Computed values

[PBE] orthorhombic ZnGeN2 in Pna21: effective mass of electrons = 0.17 m0
[PBE] wurtzite InSb in P63mc, under biaxial strain of +1% in the (11-20) plane, other dimensions fixed: average distance from each atom to its closest neighbor = 2.887 Å, shortest bond length from Sb to its first coordination sphere = 2.887 Å, longest Sb bond length in the first coordination shell = 2.905 Å
[LAK] HfN in P63/mmc: formation energy per atom = -1.80 eV per atom [lab value: HfN (B1, Fm-3m): formation enthalpy = -88.2 kcal/mol, or -1.91 eV/atom (298 K)]
[PET-OMAD-S+D3(BJ) (machine-learned potential)] Cu2Ga2S3Se in C2: formation energy per atom = -0.60 eV per atom
[PBEsol] CdZnSeTe in R3m, uniaxial [1-100] strain of +1.5%: E_strain = 0.980 meV atom⁻¹, stress along the uniaxial loading direction (positive for tension) = 0.834 GPa
[PET-MAD-S 1.6 (machine-learned potential)] Hf2CN in P4/mmm, biaxial ε_∥ = -1.6%, (001) plane: lowest q = 0 optical phonon frequency ν_opt (minus sign if imaginary) = 139.0 cm^-1
[HSE06] In2GaAlAs4 in P-4m2: calculated E_g (direct) = 0.666 eV
[HSE06] Ge2SSe, 2D sheet, uniaxial strain of +4% parallel to the shortest primitive vector, no Poisson relaxation: electron affinity (EA) = 3.37 eV
[PBE] Fe3Pd in Cmmm, at 3 GPa: magnetic moment per atom = 2.05 μB/atom
[SCAN] ZrCu2Cd in Fm-3m: formation energy per atom = -0.23 eV per atom
[MS2] SbTaSe4 in P-6m2, biaxial ε_∥ = -3%, (0001) plane: electronic DOS in a window of about ±0.2 eV centered on the Fermi energy = 0.619 states/eV per atom
[PW91] CoNiAl2 in P4/mmm, +1.5% [100]/[001] shear strain: magnetic moment per atom = 0.13 μB/atom